According to RPBE//rev-vdW-DF2, the elementary step Rh(CH2CHCH2)3* + * → Rh(CH2CHCH2)2(CH2CHCH)* + H* on Rh(211) (remark: it probably has a faster way to split) has an activation barrier relative to the adsorbed reactant of 0.63 eV and a saddle-point energy with respect to the gaseous reactant of -1.06 eV.

At the r²SCAN level, missing oxygen atom in the amorphous In2O3 network (model 5 (180 atoms/cell), Fermi level at EC, reservoir ½O2) (remark: a learned potential made the glass; not checked against measurements) shows a sum of the lowest formation energy and the long-range migration barrier, charge +2 of 2.06 eV.

At the harmonic transition-state theory on rev-vdW-DF2 level, decomposition of adsorbed CH3CH to adsorbed CH3 and adsorbed CH on the Co(0001) surface (remark: this method missed its lab check on barriers) shows a log10(kf/s⁻¹) at 200 °C of 2.7, a log10(kf/s⁻¹) at 300 °C of 4.5, a log10(kf/s⁻¹) at 400 °C of 5.8 and a common logarithm of the rate constant of the back reaction in s⁻¹ per site, at 300 °C and unit coverages of 2.8.

According to B2GP-PLYP-D3(BJ)//ωB97X-D3(BJ), the reaction CF3OCHF2(g) + e⁻ → CF3OCF2(g) + H⁻(g) (parent molecule: difluoromethyl trifluoromethyl ether) (remark: not checked against measurements) has a reaction threshold energy from thermochemistry at 0 K of 3.84 eV.

According to HSE06 on r²SCAN geometries, an O atom (neighbours Ga at 1.85 Å (which has 4 O), Ga at 1.87 Å (3 O), Ga at 2.00 Å (5 O); 2.74 Å from the defect) at an O vacancy (charge +1; the missing O was bonded to 3 Ga; nearest metals Ga at 1.6 Å, Ga at 1.9 Å, Ga at 2.7 Å, Zn at 3.2 Å and Zn at 3.2 Å) in amorphous Ga-Zn oxide (Ga:Zn = 1:1) (remark: a learned potential made the glass; this form is never the stable one in HSE06) has a spin-up minus spin-down s-electron count in the atomic PAW sphere of 0.007 electrons and a p-projected spin density integrated over the atomic PAW sphere of 0.081 electrons.

At the r²SCAN+rVV10 level, one H2 molecule in amorphous SiO2 of low density (at one cell's bottleneck, in a ring of 8 Si and 8 O atoms, centred 2.79 Å from the nearest atom of the undisturbed glass, closest contact H to O 2.58 Å) (remark: the glass is a bond-switching model) shows a hop length of 5.3 Å, a greatest start-to-end displacement of an atom of the glass matrix in the activated hop of 0.0 Å, a ΔE‡ for that one hop from the shallower to the deeper site (coarser settings) of 0.06 eV and a diffusion barrier of that individual hop from its more stable site, with coarser settings of 0.07 eV.

According to HISS + transition-state theory with r²SCAN prefactors, an O vacancy in amorphous In-Zn oxide (In:Zn = 1:3) (mean over sites) (remark: a learned potential made the glass; not checked against measurements) has a log10 of the vacancy hop rate (s⁻¹), lowest-barrier hop, charge state +2, 100 °C of 4.8, a log10 of the vacancy hop rate (s⁻¹), lowest-barrier hop, charge state +2, 250 °C of 7.2 and a log10 of the vacancy hop rate (s⁻¹), lowest-barrier hop, charge state +2, 400 °C of 8.5.

According to RPBE + a Boltzmann size-effect model, tetragonal diplatinum silicide (orientation-averaged, single crystal, diffuse surface scattering (p = 0)) (remark: not checked against measurements; its bulk resistivity comes from a calculation that missed its lab check) has a resistivity of a 5 nm wide square wire at 295 K of 34.4 micro-ohm cm, a resistivity of a 10 nm wide square wire at 295 K of 19.8 micro-ohm cm, a resistivity of a 20 nm wide square wire at 295 K of 12.3 micro-ohm cm and a resistivity of a 50 nm wide square wire at 295 K of 7.70 micro-ohm cm.

According to DD-PBE0 on HSE06 geometries, a complex of a vacancy on the Si sublattice and Cl at the C position in 4H-silicon carbide (4H polytype, charge 0, spin 1/2, on the hexagonal site of C and the quasi-cubic site of Si, about C1 symmetry, nucleus: Si with 4 C at 1.84 to 1.90 Å, 1.84 Å from the atom with the most spin, the lower in isotropic coupling's size of 2 such) (remark: the isotropic part lacks core polarization) has an isotropic hyperfine constant a(²⁹Si) of 24.7 MHz and an anisotropic HF interaction constant b for ²⁹Si (defined by A∥ = a + 2b) of -1.11 MHz.

At the transition-state theory on r²SCAN+rVV10 with RPBE's prefactor level, Cu/Ni(111) (single adatom) (remark: this method missed its lab check on barriers; only a scale, as the barrier is under 3 kT) shows a Γ_hop per path in the easiest direction at 100 °C of 1.2e+11 s⁻¹, a Γ_hop per path in the easiest direction at 250 °C of 2.6e+11 s⁻¹ and a Γ_hop per path in the easiest direction at 400 °C of 4e+11 s⁻¹.

At the scalar-relativistic Hartree-Fock level, an isolated pair of neutral Sr and Au atoms (lowest electronic state found, relative to the separate atoms) (remark: not checked against measurements) shows an E_int at R = 0.35 Å of 10189.6 eV, an E_int at R = 0.4 Å of 7027.5 eV, an E_int at R = 0.45 Å of 4939.7 eV, an E_int at R = 0.5 Å of 3505.1 eV, an E_int at R = 0.6 Å of 1889.2 eV and an E_int at R = 0.7 Å of 1102.6 eV.

At the r²SCAN level, H interstitial in amorphous In-Ga-Zn-O (In:Ga:Zn = 3:1:1) (averaged over samples) (remark: a learned potential made the glass; not checked against measurements; the RPA puts such levels lower in energy; some of its traps are shallow in r2SCAN, and may ionise in a larger cell) shows a trap depth below EC of the (+1/-1) level, with the energetically preferred site taken for each charge of -0.93 eV.

According to optB88-vdW//rev-vdW-DF2, the MoI4* + H* -> MoI3* + HI* step on the Si-terminated Mo3Si(110) slab (remark: the same calculation in rev-vdW-DF2 missed its lab check; the barrier may be too low, as DFT didn't follow the whole path) has an activation energy relative to the separately adsorbed reactants of 1.46 eV.

According to ωB97M-V/C-PCM//B3LYP-D4, the rupture of the Si–N linkage upon NH2O⁻ attack on SiF3–N(SiH3)2 (a molecular model of silicon nitride) in aqueous media (associative attack at 1 molar etchant, with 3 more water molecules included explicitly) (remark: this method missed its lab check; rough, as its top isn't a saddle; ωB97M-V's Si-N barriers are far below those from measured etch rates) has a free energy of activation ΔG_act (25 °C, max. rise from reactants or any prior minimum) of 344.7 kJ mol⁻¹ and a per-bond log10 TST rate (rate in s⁻¹) for 1 M etchant at T = 25 °C of -47.6.

According to r²SCAN+rVV10, the short-circuited WN(0001)/Pca2_1-ZrO2(001)/WN(0001) heterostructure with each electrode terminated by its N plane (single-domain slab with 8 cation planes, WN in the NiAs structure strained to fit it, atomically abrupt interfaces, polarization measured from the cubic fluorite structure) (remark: not checked against measurements) has a minimum principal strain of the electrode matched to the film (tensile positive) of -6.8 % and an algebraically larger principal strain of the electrode made commensurate with the film (compression negative) of 3.3 %.

At the binary-encounter-Bethe (BEB) theory on Hartree-Fock orbitals with an ωB97M-V threshold level, gaseous SOF3 (name: trifluorooxosulfur) (remark: not checked against measurements) shows a total electron-impact ionization cross section at the peak of 6.26 Å² and an electron energy at the ionization cross section maximum of 118 eV.

At the DD-r²SCAN + one-dimensional multiphonon theory with HSE06 coupling level, Ga at the Si position in β-silicon nitride (total magnetic moment 1 μB for q = 0 and 0 μB for q = -1) (remark: from an extrapolated curve; near or past the s-wave limit, so it only shows fast capture; such values missed their lab check badly, and real capture can be far faster) shows a direct nonradiative multiphonon hole capture cross section at T = 300 K, initial charge state -1 of 1.1e-13 cm².

At the HSE06-D3(BJ)//r²SCAN+rVV10 level, the reaction Ti* + 4 F* + 2 CH4(g) → Ti vacancy + TiF2(CH3)2(g) + 2 HF(g) at a top Ti atom (originally bonded to 4 O and 2 F) on (101) facet of anatase TiO2, fluorinated with 10.3 F per nm² (lateral cell area of 1.16 nm²) (remark: r2SCAN+rVV10 missed its lab check on which materials etch) shows an overall reaction energy, normalised to the number of atoms removed of 7.72 eV.

At the PBE0-D3(BJ)/SMD//B3LYP-D4 level, aqueous Ge–N bond cleavage by HF and H3O⁺ in the Ge(OH)3-NHGe(OH)3 cluster model of an oxidized germanium nitride surface (explicit solvation by 3 extra waters, 1 molar etchant in preassociated form, associative channel) (remark: this method missed its lab check; the change with temperature is unreliable) shows a log10 of the pseudo-first-order Eyring rate constant per bond in s⁻¹ at 80 °C and 1 mol/L preassociated etchant of 8.3.

According to rev-vdW-DF2, B on Se's site in free-standing monolayer 1T-PtSe2 (remark: such values missed their lab check) has an E(1+/0) - E_VBM of -0.03 eV, an E_CBM - E(1+/0) of 1.33 eV, a (+1/0) charge transition level relative to the vacuum level of -5.89 eV, an E(0/1−) - E_VBM of 0.75 eV, an E_CBM - E(0/1−) of 0.56 eV and a (0/-1) charge transition level relative to the vacuum level of -5.11 eV.

At the PBE0-D3(BJ)//ωB97X-D3(BJ) level, the gas-phase dissociative ionization e⁻ + Ge(OH)(OtBu) → Ge(OH) + OtBu⁺ (rearranged) + 2 e⁻ (remark: not checked against measurements) shows a reaction threshold energy from thermochemistry at 0 K of 9.78 eV.

At the CCSD(T)//ωB97X-D3(BJ) level, the gas-phase dissociative electron attachment e⁻ + SnOBr → SnO + Br⁻ (remark: not checked against measurements) shows a reaction threshold energy from thermochemistry at 0 K of -2.13 eV.

At the rev-vdW-DF2 level, cyclo-C(CHC)CHCHCHCH_ads at the Ru(10-11) surface (remark: this method missed its lab check) shows a formation energy (reference species: CH4(g), H2(g)) of 5.19 eV.

According to PBEsol ΔSCF on r²SCAN+rVV10 geometries, a Ta atom (in C8H24N4Ta; bonded to 4 N, and to O of the surface) of reacted Ta(NMe2)5 (split into C8H24N4Ta (on Al and O) and C2H6N (on Al)) on bare α-Al2O3(0001) (coverage 0.73 per nm²) (remark: its lab check passed, but had no case like this; its calibration, in a metal, may not carry over; other products may be lower; less sure, as electrons probably drifted into a level that the hole pulls down; less sure for a transition metal in a compound) has a binding energy Eb of the tantalum 4f7/2 level with respect to the vacuum level of the surface without adsorbates (calibrated to one measured line) of 30.46 eV.

According to HSE, B at the O position in sinoite (disilicon dinitride oxide) has a shortest B–O bond length, q = +3 of 1.43 Å, an off-center displacement of B (charge state +3) of 2.16 Å, a shortest B–O bond length, q = +1 of 1.46 Å, an off-center displacement of B (charge state +1) of 1.08 Å, a shortest B–Si bond length, q = 0 of 1.91 Å and an off-center displacement of B (charge state 0) of 0.50 Å.

According to GGA-PBEsol, polar orthorhombic (Pca21) HfO2 ((001) film at -1% biaxial strain) (remark: not checked against measurements) has an a-axis length of 5.176 Å, a unit-cell parameter b of 4.968 Å and a unit-cell dimension along the c axis of 5.075 Å.

At the r²SCAN+rVV10 level, the reaction [C6H5N]H* + Ta(NtBu)(NMe2)3 → [C6H5N]Ta(NtBu)(NMe2)2* + HNMe2 (Ta(NtBu)(NMe2)3 = (tert-butylimido)tris(dimethylamido)tantalum) at a full inhibitor layer of aniline (bound by aniline → C6H6N* + ½ H2; 2.0 per nm²) on clean W(110) surface (lateral cell area: 1.48 nm²) shows a shorter reacting H–N bond distance at the saddle point of 1.19 Å, a longer of the two reacting H-N distances at the TS of 1.41 Å, a shorter reacting Ta–N bond distance at the saddle point of 2.26 Å and a longer of the two reacting Ta-N distances at the TS of 2.36 Å.

At the binary-encounter-Bethe (BEB) theory on Hartree-Fock orbitals with an ωB97M-V threshold level, gaseous MoSCl2 (name: dichlorosulfidomolybdenum) (remark: not checked against measurements; Hartree-Fock's electronic state may differ from DFT's) shows a total electron-impact ionization cross section Q_ion(70 eV) of 13.5 Å², a total electron-impact ionization cross section Q_ion(100 eV) of 13.0 Å², a total electron-impact ionization cross section Q_ion(200 eV) of 10.1 Å², a total electron-impact ionization cross section Q_ion(500 eV) of 5.88 Å² and a total electron-impact ionization cross section Q_ion(1000 eV) of 3.54 Å².

According to r²SCAN+rVV10, the reaction Si-H + H2O → Si-OH + H2 of one molecule with one Si-H bond in amorphous Si:H at 10 at.% H concentration (cell composition H12Si108) (at one 1.49 Å bond picked as typical, with the attacked Si bonded to H at 1.49, H at 1.49, Si at 2.34 and Si at 2.36 Å, and the leaving H to 1 Si) (remark: this method missed its lab check on reaction energies; a learned potential made the glass; some cells of the glass have a lower form) has an energy change on reaction (starting from the free gas and the empty glass, by-product lost to the gas phase, negative if energetically favoured) of -0.61 eV.

At the r²SCAN level, H interstitial in amorphous In-Ga-Zn-O (In:Ga:Zn = 2:3:1) (q = +1, O–H group with O–In = 2.15, 2.24, 2.39 Å and H···O = 1.86 Å to the next O) (remark: a learned potential made the glass; this method's wavenumbers just missed their lab check) shows a harmonic O-H stretching frequency of 3411 cm⁻¹, an O-H bond length of 0.981 Å and a QB(H) of 0.61 e.

At the CCSD(T)//ωB97X-D3(BJ) level, the gas-phase dissociation SOF4 → SF4 + O (remark: not checked against measurements) shows a bond cleavage energy at 0 K of 3.69 eV.

According to HSE, a complex of Co at an interstitial site and substitutional Al in c-silicon (charge 0, spin 1, about C3v symmetry, nucleus: Si with 4 Si at 2.36 to 2.39 Å and 1 Co at 2.77 Å, 2.77 Å from the atom with the most spin, mean of 3 alike) (remark: the isotropic part lacks core polarization) has a ²⁹Si principal hyperfine coupling constant (smallest in magnitude) of -8.66 MHz, an intermediate-magnitude principal value of the ²⁹Si hyperfine tensor of -9.70 MHz and a largest-magnitude principal component of A(²⁹Si) of -11.2 MHz.